First-principles data

Cu3Tl2SeS in R3m was studied in DFT-PBEsol, where its volume equals 19.7 Å³ per atom.